Computed values

Within DFT-PBE, ZrSiGeC in R3m, No. 160 is found to have a density of states at the Fermi level of 0.302 states/eV per atom and a mean Fermi velocity of 4.867 10⁵ m/s.
Ag5PdSn2 in Pmm2, No. 25 was studied in PET-OMat-S (machine-learned potential), where its shear modulus (Hill average) equals 18.29 GPa, its Young's modulus (Hill average) equals 50.98 GPa, its Poisson's ratio (Hill average) equals 0.394, its longitudinal speed of sound in a polycrystal equals 3.275 km/s, its transverse speed of sound in a polycrystal equals 1.371 km/s and its elastic Debye temperature equals 173.5 K.
Within DFT-PBEsol, ZnSnO3 in R32, No. 155 (under 5 GPa) is found to have a volume of 11 Å³/atom.
Within DFT (r2SCAN), ZrSi3O8 in Fmm2, No. 42 (+1.5% isotropic strain within the (100) plane) is found to have a mean electron effective mass of 0.81 m_e.
Au5CuSn6 in P-3m1, No. 164 was studied in PET-OMat-S (machine-learned potential), where its formation energy equals -0.2 eV/atom.
A 2D sheet of Bi2Sb2SeTe5 was studied in DFT-PBEsol, where its computed band gap equals 0.7 eV.
spinel Si3N4 (+1.6% isotropic strain within the (110) plane) was studied in DFT (r2SCAN), where its hole mass (harmonic mean over directions) equals 0.737 m_e and its mean in-plane stress, positive in tension equals 12.38 GPa.
Within PBE+U, AgAuNi2F6 in Cmcm, No. 63 is found to have a formation energy of -1.7 eV/atom.
Within DFT-PBE, Cd4SeTe3 in Cm (+1.2% biaxial strain in the (100) plane) is found to have a computed smallest direct gap of 0.432 eV.
ZrSiO4 in Cmmm, No. 65 was studied in DFT-PBE, where its computed smallest direct gap equals 1.318 eV.
Within PBE+D3(BJ), TiNbS3Te in P3m1, No. 156 is found to have a density of states within about 0.2 eV of the Fermi level of 0.741 states/eV per atom.
Within WC, Ru3Pd2Ge2Si3 in Cmmm, No. 65 is found to have a density of states within about 0.2 eV of the Fermi level of 0.324 states/eV per atom.
KBiNb2O6 in Pmm2, No. 25 was studied in MACE-MPA-0 (machine-learned potential), where its formation energy equals -2.2 eV/atom.
Sn2Si2CGe3 in R3m, No. 160 was studied in DFT (LDA) (remark: doubtful: it includes the strain energy of another functional's geometry), where its formation energy equals 0.5 eV/atom.
Within DFT-PBEsol, InAlS3 in R-3, No. 148 is found to have a bulk modulus of 90 GPa.
WMoSSe3 in Cm was studied in PBE+D3(BJ), where its formation energy equals -0.7 eV/atom.